[r2SCAN] the N-terminated rock-salt TaN(111) / Al-terminated θ-CuAl2(110) junction, listed from the bottom up, matched at 7:3 surface cells, strained by up to 1.6%, each crystal's close-packed rows turned from the last one's by 17° (remark: an idealized interface): net areal charge density σ_Bader of the lower TaN = -5.0 e/nm², net Bader charge per area of the upper CuAl2 = 5.0 e/nm²
[r2SCAN + Boltzmann transport with a constant mean free path] Rh3In2S2 (R-3m), r2SCAN structure (remark: this method missed its lab check): low-field ordinary Hall constant at 295 K for a field applied along the a direction (positive if hole-like) = 4.18 ×10⁻¹⁰ m³/C, R_H (ordinary, B → 0, B ∥ c, T = 295 K, negative if electron-like) = 7.20 ×10⁻¹⁰ m³/C, directional mean of the ordinary Hall coefficient for ω_cτ ≪ 1 at 295 K (R_H < 0 for electrons) = 5.18 ×10⁻¹⁰ m³/C
[HISS + one-dimensional multiphonon theory with HSE06 coupling] β-Ga2O3 (C2/m), vacancy of O, on the O site with 3 Ga neighbours at a mean 1.91 Å, net spin 1 μB at charge +1 and 0 μB at charge 0, in a metastable form at charge 0 (remark: one charge is never the lowest (negative U); near or past the s-wave limit, so it only shows fast capture; such values missed their lab check badly, and real capture can be far faster): direct MPE electron capture cross section at room temperature (initial charge +1) = 6.9e-13 cm²
[dielectric-dependent r2SCAN hybrid on r2SCAN geometries] GaAs (F-43m, cubic), Mn_Ga at the As core of the 90° Shockley partial dislocation, Burgers vector 1/6⟨112⟩, line along ⟨110⟩, glide plane (111), core structure: glide set, with the double-period reconstruction, one defect per 16.0 Å of line (remark: the same calculation in r2SCAN missed its lab check in Si; includes the potential of a charged line, which depends on the cell): E_b to the dislocation (q = -1, E_b > 0 attractive) = 0.76 eV
[r2SCAN-D4//ωB97X-D3(BJ)] gas-phase dissociative ionization e⁻ + Ir(Me-amd)(C2H4)2 → Ir(C2H4)2 + Me-amd⁺ (rearranged) + 2 e⁻, Me-amd: N,N'-dimethylacetamidinato (remark: not checked against measurements): thermochemical reaction threshold ΔE(0 K) = 11.64 eV
[ωB97M-V//PBE0-D3(BJ)] the gas-phase reaction AlMe2(dmp) → AlMe2 + dmp, dmp: 3-dimethylaminopropyl (remark: not checked against measurements): bond dissociation enthalpy at 298 K = 441.5 kJ/mol, Gibbs free energy change of the reaction at 298 K and 1 bar = 375 kJ/mol, Gibbs free energy change of the reaction at 500 K and 1 bar = 330 kJ/mol, Gibbs free energy change of the reaction at 700 K and 1 bar = 287 kJ/mol
[LAK on r2SCAN geometries] amorphous InGaZnO4 of low density (5.53 g/cm³), Zn atom (bonded to 4 O; 3.84 Å from the defect) at an O vacancy (charge 0; the missing O was bonded to 2 Ga and 3 Zn; nearest metals Zn at 1.7 Å, Ga at 1.7 Å, Ga at 2.3 Å, Zn at 2.4 Å and Zn at 2.5 Å) (remark: such values missed their lab check; a learned potential made the glass; the sign means little, as η is near 1): C_Q(⁶⁷Zn) = 17.0 MHz
[LDA] t-Hf0.5Zr0.5O2:Ca (P42/nmc) with 3.12% Ca on the cation sublattice and 1.56% charge-compensating V_O on the O sublattice, epitaxial constraint: polar phase (111), biaxial strain +1%, orientation of lowest energy for this phase, 1 SQS, Zr16Hf15CaO63 (remark: the same calculation in r2SCAN+rVV10 missed its lab check): orientationally averaged static dielectric constant, clamped cell = 47.1, static permittivity normal to the film at fixed strain, with its fourfold axis at about 55° to the film's normal = 35.4, smallest principal component of the clamped static dielectric tensor = 20.7, intermediate principal clamped static permittivity ε^S = 46.8, largest eigenvalue of the static dielectric tensor at fixed strain = 73.8
[ωB97X-D3(BJ)] gas-phase ligand exchange WOCl4 + Al(N(CH3)2)3 → WO(N(CH3)2)Cl3 + Al(N(CH3)2)2Cl: R_W–Cl (reacting bond in reactant 1) = 2.28 Å, MBO of the reacting W–Cl bond in reactant 1 = 1.10, Hirshfeld stockholder charge of the first reactant's tungsten atom = 0.69 e, R_Al–N (reacting bond in reactant 2) = 1.78 Å, Al-N Mayer BO (reacting bond, reactant 2) = 1.11, Hirshfeld charge at the Al center of the second reactant = 0.58 e
[PW6B95-D3(BJ)//ωB97X-D3(BJ)] gas-phase reaction Si(CH3)3(OCH3) + Si(OH)3(Si(OH)3) → Si(CH3)3(Si(OH)3) + Si(OH)3(OCH3), second reactant: a molecular model of an oxygen vacancy, which is an Si-Si bond; surface modeled: silica (remark: not checked against measurements): heat of reaction ΔH at 298 K = -15.1 kJ/mol
[HSE06] ordered Sc0.125Al0.875N (Cm, monoclinic), As_Sc center, alloy with an ordered atomic arrangement (remark: the host's gap may be too narrow): (0/+2) level relative to the valence band maximum = 3.53 eV, (0/+2) level's depth below the conduction band minimum = 1.84 eV, (−2/0) level relative to the valence band maximum = 4.77 eV, (−2/0) level's depth below the conduction band minimum = 0.61 eV
[HSE06-D3(BJ)//r2SCAN+rVV10] bare AlAs(110) surface, reaction Si (adatom) + Al (top layer) → Si (top layer) + Al (adatom) (an adatom's exchange into the top layer), surface supercell of 1.36 nm² (remark: not checked against measurements; a structure isn't fully relaxed): activation energy = 1.41 eV, reverse activation energy = 1.41 eV
[RPBE//rev-vdW-DF2] AlH(CH3)2I* + TiI3* ⟶ Ti(CH3)I3* + AlH(CH3)I* step at the Al-terminated γ-TiAl (110) slab (remark: an adsorbate has partly split; may include the slab's own magnetism; only an estimate, as no saddle converged): reaction barrier referenced to the separately adsorbed reactants = 0.31 eV
[ωB97X-D3(BJ)] gaseous Mo(C2H4)(CO)3, name: tricarbonyl(ethylene)molybdenum: shortest central atom–ligand distance d(Mo–C) = 1.912 Å, longest centre–ligand distance r_max(Mo–C) = 2.359 Å, θ_min(C–Mo–C) = 87 degrees, largest carbon–molybdenum–carbon bond angle = 89 degrees, smallest C-Mo-C2H4 angle = 93 degrees, largest C-Mo-C2H4 angle = 173 degrees
[RPBE on rescaled r2SCAN geometries] TiC (Fm-3m, cubic), V_Ti (q = 0) center, defect reconstructed by off-site displacement of host C, elemental reference state for the missing Ti (remark: not checked against measurements): defect formation energy = 5.3 eV
[rev-vdW-DF2//r2SCAN+rVV10] hexafluorobutadiene adsorbed on Si0.5Ge0.5(100)-(2×1), with one H on each dimer atom, adsorbed without dissociation, 0.82/nm² (remark: not checked against measurements; one random arrangement of the alloy; at best metastable, as a reacted form is lower in r2SCAN+rVV10): energy of adsorption, negative when adsorption is favorable = -0.28 eV